First-principles data

[HSE06] BiCsNaTl (R3m): calculated bandgap = 0.87 eV